Computed values

crystal  case  method  remark  shortest bond length Ni-Si [Å]  longest bond length Ni-Si [Å]  bond length Ni-Ga (to the adsorbate) [Å]
bare NiSi(010), in the setting Pnma, whose b is the shortest axis  surface Ni atom (bonded to 5 Si, and to Ga of the adsorbate; 0.1 Å below the adsorbate-free surface's top heavy atom) beside reacted GaEt3 (split into C2H5Ga (on Ni) and 2 × C2H5 (on Si)), coverage 0.89 per nm²  r2SCAN+rVV10  the thin slab distorts; the surface is metastable, as it has a lower form; other products may be lower  2.29  2.66  2.35